DFT results

Q: What does DFT-PBEsol give for Hf₂Co₂Au [No. 127]?
A: The bulk modulus K is 180 GPa.

Q: What does r2SCAN+rVV10 give for an As_Te center (site 1 of 4) in TiMoTe₄ [No. 164] (1 out of 24)?
A: The ΔE_sub is 0.74 eV.

Q: What does PBEsol+DMFT give for La₂VIr₄Si₃ [No. 115]?
A: The maximum PM-phase persistent d-shell moment is 0.552 μB and the largest equal-time local magnetic moment of any d shell is 1.888 μB.

Task: estimate the DFT-PBEsol result for the (0001) surface of Sc4Ir3 [R-3m] (14.6 Å film).
Answer: calculated energy gap 0.00 eV

Task: estimate the DFT-r2SCAN result for Sc₅ZrIn₄ (110) [No. 123] (7.0-Å-thick slab).
Answer: WF 3.86 eV

Q: What does DFT-HSE06 give for Mo substituting for Al (next to 8 Al and 3 Mn) in gamma2-Mn5Al8 [R3m] (1 in 16)?
A: The density of states within about 0.4 eV of the Fermi energy is 0.386 states/eV per atom, the spin polarization near E_F is -24.76 %, the net spin magnetic moment per cell is 36.27 μB and the largest single-site spin moment (m_max) is 4.030 μB.

Task: estimate the r2SCAN+D3(BJ) result for ZrIBr2 [Cmcm].
Answer: cell length a 11.82 Å, b 7.257 Å and unit-cell edge length c 6.309 Å

Task: estimate the OFR2 result for K₂ZrTaO₆ [No. 225].
Answer: density of states within about 0.4 eV of the Fermi energy 0.485 states/eV per atom

Q: What does AM05 give for the (101) surface of powellite (calcium molybdate) (14.2-Å-thick slab) (remark: doubtful: it includes the strain energy of another functional's geometry)?
A: The specific surface energy is 0.59 J m-2.

Task: estimate the DFT-HSE06 result for Pt₂AgSe₃ [No. 164].
Answer: cell volume per atom 21.1 A^3/atom

Task: estimate the DFT-r2SCAN result for Fe₂Pt₂Ni₃ [No. 12].
Answer: magnetization M 1.24 Bohr magnetons per atom

Task: estimate the PBEsol+DMFT result for a Hg_In center in NbMn₄In [No. 216] (1 out of 4).
Answer: maximum PM-phase persistent d-shell moment 0.973 μB and largest equal-time local magnetic moment of any d shell 2.227 μB